1. Cu2AlGaS4 (I-4): DFT (LDA) (remark: without LO-TO splitting) highest Γ-point phonon frequency 440 cm^-1